Calculated properties

We ran r2SCAN+rVV10 on an O atom (in C9H24N3O3Zr; bonded to O and C; accepting 2 H bonds from O) of the adsorbed product of the step O-Zr(NEtMe)3* + O3 → O-Zr(NEtMe)2(NMeCHMe-OOOH)* (earlier: Zr(NEtMe)4 binds at O-H and loses NEtMe as HNEtMe) on α-cristobalite SiO2(101) with 4.9 single silanols per nm² (coverage 0.61 per nm²) (remark: the product may have lower forms) and found that its bond length O-O is 1.43 Å, its bond length O-C is 1.59 Å, its shortest hydrogen-bond length from H to its acceptor (accepted from O) is 1.72 Å and its height above the adsorbate-free surface's top heavy atom is 1.5 Å. When the O_{i}–Si_{Hf} complex in ferroelectric orthorhombic HfO2 (charge state 0, C1 symmetry) is calculated with PBEsol at r2SCAN's lattice (remark: the structure may be metastable in r2SCAN), the bond length O-O (at the defect) is 1.427 Å and the mean distance from Si to 2 O neighbours (for the defect's Si) is 1.769 Å. We ran r2SCAN+rVV10 on an O atom (bonded to O, and to As of the surface) of intact adsorbed O3 on clean (110) surface of GaAs (adsorption density 0.74 nm⁻²) (remark: at best metastable, as a reacted form is lower; a bond of the surface opens) and found that its bond length O-O is 1.41 Å, its bond length O-As (to the surface) is 1.90 Å and its height above the adsorbate-free surface's top heavy atom is 1.2 Å.